splitting of the silicon–bromine bond of Si(SiH<sub>3</sub>)<sub>3</sub>–Br (a cluster mimicking silicon etched with a halogen) by OH⁻ in water, +1 explicit H2O, [etchant] = 1 M, direct attack, no adduct formed | ωB97M-V/SMD//B3LYP-D4 (remark: this method missed its lab check; no saddle was found, so a constrained structure stands in for it; with so few waters the separated reactants lie too high, so the etchant seems too reactive) | electronic energy of the transition state relative to the separated reactants (Si-O forms, Si-Br breaks and H transfer): -19.1 kJ/mol
Hf(OH)<sub>3</sub>-NHHf(OH)<sub>3</sub> + H<sub>3</sub>O⁺ acid hydrolysis reaction (aq, Hf–N cleavage, cluster model of oxidized Hf nitride surface), reactants plus 3 explicit H2O, etchant conc. 1 M, hydrolysis route | ωB97M-V/SMD//B3LYP-D4 (remark: this method missed its lab check; the vibrations don't confirm a saddle; includes the metal's uptake of water; the metal may hold too few waters; forms with a further bridge, which can be much lower, were left out) | electronic energy of the transition state relative to the separated reactants (Hf-N breaks): -219.4 kJ/mol